Simulation summary

With OFR2, we obtain for WMnFeZn [F-43m] (lattice parameters set to WMnFeAl values) a theoretical electronic band gap of 0.00 eV. Calculations on PbBPO5 [P3121] (+2.4% biaxial strain in the (10-10) plane, other dimensions held) with B3PW91 yield a theoretical electronic band gap of 6.12 eV. With HSE06, we obtain for CaZrN2 [I4_1/amd] a theoretical electronic band gap of 0.92 eV. Calculations on YPd4Cu2Si [R-3m] (biaxially strained by -0.75% in the (0001) plane) with HSE06 yield a theoretical electronic band gap of 0.00 eV. Calculations on SrPtSbAs [P-1] with PBEsol yield a theoretical electronic band gap of 0.00 eV. Calculations on NaDyO2 [R-3m] with r²SCAN yield a theoretical electronic band gap of 0.00 eV. Calculations on TiMn2Te6 [C2/m] (+4.5% shear strain between [010] and [001]) with HSE06 yield a theoretical electronic band gap of 0.00 eV. Calculations on ordered Mg0.5Hg0.5Se [P-6m2] with LDA yield a theoretical electronic band gap of 0.00 eV. With evGW0@r2SCAN, we obtain for SrSnTi2O6 [R3] (lattice parameters set to SrSnHf2O6 values) a theoretical electronic band gap of 3.68 eV. Calculations on VWS2Se2 [P-3m1] with HSE03 yield a theoretical electronic band gap of 0.00 eV. Calculations on W2Mo [Cmcm] (+1.6% biaxial strain in the (001) plane) with r²SCAN yield a theoretical electronic band gap of 0.00 eV. Calculations on In3GaTeS3 [Pm] with HSE06 yield a theoretical electronic band gap of 1.80 eV. With TPSSh, we obtain for Ba2SrCaSe3S [C2/m] (C2/m chemical order, 42% hetero-pairs) a theoretical electronic band gap of 2.66 eV. With PBEsol+DMFT, we obtain for Ni2CuAl5 [P2] (lattice parameters set to Ni2AgAl5 values) a theoretical electronic band gap of 0.00 eV. With r²SCAN, we obtain for CuPd3Au2Sn8 [Pm] a theoretical electronic band gap of 0.00 eV. With HSE06+D3, we obtain for C16H11N3 [P-1] (under 1 GPa) a theoretical electronic band gap of 2.47 eV.